formula	space group	system	theory	remark	result
Cu2GaAlSe2S2	C2, No. 5	vacant sulfur site	r²SCAN with HSE06 band edges	-	(2+/0) transition level above the valence band 0.35 eV; (2+/0) transition level below the conduction band 1.82 eV; (0/-) acceptor level above the valence band 1.54 eV; (0/-) acceptor level below the conduction band 0.63 eV; (-/2-) double acceptor level above the valence band 1.88 eV; (-/2-) double acceptor level below the conduction band 0.29 eV
MgInAlTe4	I-4, No. 82	scandium incorporated on the magnesium sublattice	r²SCAN+rVV10 with HSE06 band edges	-	zero-phonon line (ZPL) for hole capture at q = 0 1.67 eV; E_rel (h⁺ capture at q = 0) 0.13 eV; E_em (radiative h⁺ capture, initial charge 0) 1.54 eV; photoluminescence linewidth at 300 K for recombination of a valence-band hole with the defect in charge state 0 0.20 eV
Ba-122	I4/mmm, No. 139	neutral vacant iron site, μ_Fe at the Fe-rich limit	r2SCAN	-	unrelaxed defect formation energy 0.84 eV; net magnetic moment change Δμ 3 μB
digallium pentatelluride	Cc, No. 9	vacant gallium site, 4a (0.0, 0.39, 0.66), allowed μ_i giving the lowest defect ΔH_f	r²SCAN+rVV10 with HSE06 band edges	-	defect formation enthalpy with the Fermi energy at midgap 0.94 eV
zinc-blende InP	F-43m	Ti on In's site, in the growth that favours it most	r²SCAN+rVV10 with HSE06 band edges	-	ΔE_f(q = +1) with the Fermi energy at the VBM 1.01 eV; ΔE_f(q = 0) with the Fermi energy at the VBM 1.89 eV; ΔE_f(q = -1) with the Fermi energy at the VBM 3.38 eV
monoclinic Cr3Se4	C2/m	(001) surface, ending in Se over Cr	r2SCAN	-	work function φ 5.56 eV
pyrite-type SiN2	-	phosphorus incorporated on the nitrogen sublattice, in equilibrium with the host's decomposition products	r²SCAN with HSE06 band edges	further charges may be stable	ΔE_f(q = +2) with the Fermi energy at the VBM 4.64 eV; ΔE_f(q = +1) with the Fermi energy at the VBM 5.03 eV; ΔE_f(q = 0) with the Fermi energy at the VBM 5.90 eV
diindium triselenide	Imm2, No. 44	magnesium incorporated on the indium sublattice	r²SCAN+rVV10 with HSE06 band edges	further charges may be stable	N_unpaired (q = 0) 1; N_unpaired (q = -1) 0.00
zinc diarsenide	P4_32_12, No. 96	selenium incorporated on the arsenic sublattice, 8b site (0.0, 0.98, 0.87), under growth conditions most favorable to the defect	r²SCAN with HSE06 band edges	-	ΔE_f(q = +1) with the Fermi energy at the VBM 0.45 eV; ΔE_f(q = 0) with the Fermi energy at the VBM 1.64 eV
(0001) rhombohedral silver bismuth selenide surface	-	terminated by half a layer of Ag over Se	r2SCAN	-	perpendicular relaxation of the outermost silver atoms away from the slab's central plane -0.89 Å
MgGa2GeN4	I-42m	Ge vacancy	r²SCAN with HSE06 band edges	further charges may be stable	(+/0) donor level above the valence band 2.00 eV; (+/0) donor level below the conduction band 1.43 eV; (0/-) acceptor level above the valence band 2.08 eV; (0/-) acceptor level below the conduction band 1.35 eV; (-/2-) double acceptor level above the valence band 2.82 eV; (-/2-) double acceptor level below the conduction band 0.61 eV
(001) barium orthogermanate surface	P2_1/c, No. 14	terminated by Ba over O	r2SCAN	-	perpendicular relaxation of the outermost barium atoms away from the slab's central plane -0.17 Å
(001) α-ThSi2-type strontium disilicide surface	-	terminated by Si over Sr	r2SCAN	-	isotropic part of the surface stress tensor (positive for tension) 1.0 N/m
Ca6CuN	C2/m	-	r²SCAN+rVV10	-	layer thickness between outermost atomic planes 3.40 Å; interlayer spacing in the crystal 5.69 Å; closest atomic contact between neighboring layers 3.98 Å
(1-10) Sr2Ni(SeO3)3 surface	P-1, No. 2	terminated by O over SeO	r²SCAN+U	-	surface energy 0.35 J m⁻²
Sr2ZnTiS5	Cmc2_1, No. 36	vacant sulfur site, 4a (0, 0.28, 0.04), allowed μ_i giving the lowest defect ΔH_f	r²SCAN with HSE06 band edges	further charges may be stable; By its imaginary polar vibration the perfect crystal would distort at 0 K, and these numbers are for the undistorted form	ΔE_f(q = +2) with the Fermi energy at the VBM -1.19 eV; ΔE_f(q = +1) with the Fermi energy at the VBM -0.28 eV
TlAlGeS3	P2_1/m, No. 11	fluorine incorporated on the sulfur sublattice, 2e (0.59, 0.25, 0.91)	r²SCAN with HSE06 band edges	-	N_unpaired (q = +1) 0.00; N_unpaired (q = 0) 1
two-layer pseudowollastonite (calcium metasilicate)	C2/c, No. 15	phosphorus incorporated on the silicon sublattice, 4e (0, 0.84, 0.25)	DD-RSH-CAM	-	(+/-) transition level above the valence band 6.76 eV; (+/-) transition level below the conduction band 2.15 eV
(110) Sr4YIn5 surface	P4/mmm, No. 123	terminated by Sr4YIn5 over Sr4YIn5	r2SCAN	-	work function φ 3.24 eV
SrZr(BO3)2	R-3	(01-12) surface, ending in O over B, O, O and SrZr	r2SCAN	-	calculated band gap at the surface 5.12 eV
(100) Sn2OF2 surface	C2/m, No. 12	terminated by Sn over 2 F, from the bulk band edges	r²SCAN+rVV10	-	electron affinity χ 2.43 eV
(100) Sr3Ga3N5 surface	P-1, No. 2	terminated by N over 2 Sr, from the bulk band edges	r2SCAN	-	electron affinity χ 1.30 eV
Mg3WN4	Pmn2_1, No. 31	-	r2SCAN	-	heat of formation -1.08 eV/atom
(10-10) AgIrSbO6 surface	P-31c, No. 163	terminated by Sb (out of IrSb) over half a layer of O, half a layer of O, Ir (out of IrSb) and Ag2O4	r2SCAN	-	local magnetic moment of the topmost Ir atoms 0.90 μB
Sr2GaWO6	P21/c	(011) surface, ending in half a plane of Ga over SrO2, from the bulk band edges	r²SCAN+U	-	electron affinity χ 2.59 eV
tungsten oxide tetrafluoride	I4, No. 79	interstitial hydrogen atom, in the growth environment that most promotes this defect	r²SCAN+rVV10 with HSE06 band edges	further charges may be stable	ΔE_f(q = +1) with the Fermi energy at the VBM -3.21 eV; ΔE_f(q = 0) with the Fermi energy at the VBM 0.72 eV; ΔE_f(q = -1) with the Fermi energy at the VBM 7.96 eV
(001) (H3O)CdCl3 surface	Pnma, No. 62	terminated by H over O	r²SCAN+rVV10	-	surface energy 0.28 J m⁻²
Sr3AlP3	Cmce	S on P's site, site 16g at 0.16 0.2 0.62, in the growth that favours it most	r²SCAN+rVV10 with HSE06 band edges	further charges may be stable	ΔE_f(q = +1) with the Fermi energy at the VBM -0.54 eV; ΔE_f(q = 0) with the Fermi energy at the VBM 1.22 eV
(10-10) ThCoSn surface	P-62m, No. 189	terminated by half a layer of ThCoSn over Sn	r2SCAN	-	surface energy 1.32 J m⁻²
La2Rh6B	Fm-3m	(110) surface, ending in half a plane of Rh over La2Rh2B	r2SCAN	-	perpendicular relaxation of the outermost rhodium atoms away from the slab's central plane -0.40 Å
quartz-type germania	-	nitrogen–yttrium complex (N_O–Y_Ge)	PBE0	N_O–Y_Ge(+3) can rearrange into a lower defect; N_O–Y_Ge(+3) may not be converged; N_O–Y_Ge can rearrange into a lower defect; a lower state of N_O–Y_Ge(+3) may be missing; the host may rearrange around N_O(+2); Y_Ge can rearrange into a lower defect; the host may rearrange around Y_Ge(+1)	E_b (isolated defects minus complex) for (N_O-Y_Ge)^3+ from N_O^2+ + Y_Ge^+ 2.48 eV
Ba2Ge	Pnma	La on Ba's site, site 4c at 0.15 0.25 0.58	r²SCAN with HSE06 band edges	further charges may be stable	(+/0) donor level above the valence band 0.31 eV; (+/0) donor level below the conduction band 0.00 eV